{"formula": "rhombohedral Ga₂LuAlO₆", "sg": "R3", "case": "ε_[0001] = +2%, uniaxial", "xc": "r2SCAN", "direction-averaged hole mass mh (harmonic mean) [mₑ]": 2.161}
{"formula": "trigonal ordered Sn₀.₅Si₀.₅C", "sg": "P3m1", "case": "-2.4% (0001) biaxial strain", "xc": "PBEsol", "direction-averaged hole mass mh (harmonic mean) [mₑ]": 0.462}
{"formula": "monoclinic CaBrCl (calcium bromide chloride)", "sg": "P2/m", "case": "(001) biaxial strain, ε∥ = +2.4%, ε⊥ = 0", "xc": "PBEsol", "direction-averaged hole mass mh (harmonic mean) [mₑ]": 2.157, "strain energy [meV atom⁻¹]": 6.297, "average in-plane stress (σxx + σyy)/2 (tensile > 0) [GPa]": 1.466}
{"formula": "trigonal ordered Mg₀.₁₂₅Zn₀.₈₇₅O", "sg": "P3m1", "case": "-1% (0001) biaxial strain", "xc": "PBEsol", "direction-averaged hole mass mh (harmonic mean) [mₑ]": 0.568, "strain energy [meV atom⁻¹]": 1.739, "average in-plane stress (σxx + σyy)/2 (tensile > 0) [GPa]": -2.185}
{"formula": "Li2PNO2", "sg": "Cmc21", "case": "+1% biaxial strain in the (010) plane", "xc": "revPBE+D3(BJ)", "remark": "doubtful", "direction-averaged hole mass mh (harmonic mean) [mₑ]": 5.210}
{"formula": "tetragonal Sr₂PbTiO₆", "sg": "P4mm", "xc": "PBEsol", "direction-averaged hole mass mh (harmonic mean) [mₑ]": 1.478, "energy relative to the P4/mmm phase [meV atom⁻¹]": -19.59}
{"formula": "monoclinic ordered Sn₀.₂₅Si₀.₇₅O₂", "sg": "C2/m", "case": "9 GPa", "xc": "WC", "direction-averaged hole mass mh (harmonic mean) [mₑ]": 1.305}
{"formula": "monoclinic ordered Ga₀.₈₇₅Al₀.₁₂₅As", "sg": "Cm", "case": "-1% (100) biaxial strain", "xc": "PBE", "direction-averaged hole mass mh (harmonic mean) [mₑ]": 0.069, "strain energy [meV atom⁻¹]": 2.274, "average in-plane stress (σxx + σyy)/2 (tensile > 0) [GPa]": -1.527}
{"formula": "YSc2AlN4", "sg": "Cm", "case": "+1.5% biaxial strain in the (100) plane", "xc": "PBEsol", "remark": "doubtful: the gap is so narrow that the bands may be inverted", "direction-averaged hole mass mh (harmonic mean) [mₑ]": 0.441}
{"formula": "HfSeTe", "case": "sheet", "xc": "PBE", "remark": "doubtful: the gap is so narrow that the bands may be inverted", "direction-averaged hole mass mh (harmonic mean) [mₑ]": 0.523}
{"formula": "monoclinic SiWO₅", "sg": "Pm", "case": "+1.5% (001) biaxial strain", "xc": "rev-vdW-DF2", "remark": "doubtful", "direction-averaged hole mass mh (harmonic mean) [mₑ]": 3.563}
{"formula": "tetragonal ordered CdSe₀.₂Te₀.₈", "sg": "I4̄", "xc": "PBE", "direction-averaged hole mass mh (harmonic mean) [mₑ]": 0.140}
{"formula": "KMgYN2", "sg": "P-4m2", "case": "at 2 GPa", "xc": "PBEsol", "direction-averaged hole mass mh (harmonic mean) [mₑ]": 2.496}
{"formula": "Al4P2AsSb", "sg": "Cm", "case": "+1.5% uniaxial strain along [010]", "xc": "PBE+D3", "direction-averaged hole mass mh (harmonic mean) [mₑ]": 0.254}
{"formula": "trigonal ScYAl₂O₆", "sg": "P3̄m1", "case": "2.5 GPa", "xc": "PBE", "direction-averaged hole mass mh (harmonic mean) [mₑ]": 1.190}
{"formula": "LaTaO4", "sg": "Cmc21", "case": "+1.5% biaxial strain in the (001) plane", "xc": "PBE", "remark": "doubtful", "direction-averaged hole mass mh (harmonic mean) [mₑ]": 2.946}
{"formula": "ScInAlN3", "sg": "P3m1", "case": "-0.75% biaxial strain in the (10-10) plane", "xc": "LDA", "direction-averaged hole mass mh (harmonic mean) [mₑ]": 0.698, "strain energy [meV atom⁻¹]": 1.827, "average in-plane stress (σxx + σyy)/2 (tensile > 0) [GPa]": -3.561}
{"formula": "orthorhombic GeSi₂O₆", "sg": "C222", "case": "-3% (001) biaxial strain", "xc": "PBE", "remark": "doubtful", "direction-averaged hole mass mh (harmonic mean) [mₑ]": 2.285}
{"formula": "tetragonal CaScGaC₂", "sg": "P4̄m2", "xc": "PBEsol", "direction-averaged hole mass mh (harmonic mean) [mₑ]": 0.702}
{"formula": "Sn3PtSe8", "sg": "C2/m", "case": "+0.5% biaxial strain in the (001) plane", "xc": "rev-vdW-DF2", "direction-averaged hole mass mh (harmonic mean) [mₑ]": 0.301, "strain energy [meV atom⁻¹]": 0.286, "average in-plane stress (σxx + σyy)/2 (tensile > 0) [GPa]": 0.377}
{"formula": "Sr2HfTiO6", "sg": "Amm2", "xc": "r2SCAN", "remark": "doubtful", "direction-averaged hole mass mh (harmonic mean) [mₑ]": 1.366}
{"formula": "NaAsSeTe", "sg": "P3m1", "xc": "PBE", "direction-averaged hole mass mh (harmonic mean) [mₑ]": 0.213}
{"formula": "trigonal ordered MoS₀.₂₅Se₁.₇₅", "sg": "P3m1", "xc": "PBE+D3(BJ)", "direction-averaged hole mass mh (harmonic mean) [mₑ]": 1.074}
{"formula": "monoclinic Y₂TaNbO₈", "sg": "C2", "case": "ε_[001] = -0.75%, uniaxial", "xc": "r2SCAN", "direction-averaged hole mass mh (harmonic mean) [mₑ]": 1.876}
{"formula": "monoclinic NaCaBO₃", "sg": "C2/c", "xc": "LAK", "remark": "doubtful", "direction-averaged hole mass mh (harmonic mean) [mₑ]": 1.916}
{"formula": "monoclinic AlTaO₄ (aluminium tantalate)", "sg": "C2/m", "xc": "PBE", "direction-averaged hole mass mh (harmonic mean) [mₑ]": 2.683}
{"formula": "MgZn5O6", "sg": "P31m", "xc": "LDA", "direction-averaged hole mass mh (harmonic mean) [mₑ]": 0.564}
{"formula": "rhombohedral BaMgS₂", "sg": "R3̄m", "xc": "PBEsol", "direction-averaged hole mass mh (harmonic mean) [mₑ]": 0.428, "VRH shear modulus G [GPa]": 26.42, "Hill Young's modulus EH [GPa]": 68.72, "C11 [GPa]": 82.90, "C12 [GPa]": 44.23}
{"formula": "rhombohedral Al₂InGaO₆", "sg": "R3", "case": "ε_[112̄0] = -0.8%, uniaxial", "xc": "PBEsol", "remark": "doubtful", "direction-averaged hole mass mh (harmonic mean) [mₑ]": 1.647}
{"formula": "orthorhombic SrPbTiSnO₆", "sg": "Pmmm", "xc": "LDA+U", "direction-averaged hole mass mh (harmonic mean) [mₑ]": 0.589}
{"formula": "rhombohedral AgLiTaNbO₆", "sg": "R3", "case": "lattice fixed to that of NaLiTaNbO₆", "xc": "PBE", "direction-averaged hole mass mh (harmonic mean) [mₑ]": 2.120}
{"formula": "Cu2MnGeS4", "sg": "Pmn21", "case": "+4.5% shear strain between [001] and [100]", "xc": "PBE", "remark": "doubtful: the gap is so narrow that the bands may be inverted", "direction-averaged hole mass mh (harmonic mean) [mₑ]": 0.329}